First-principles data

Cd2HgZnS4 (P3m1, #156) by DFT (LDA) → electron effective mass 0.08 electron masses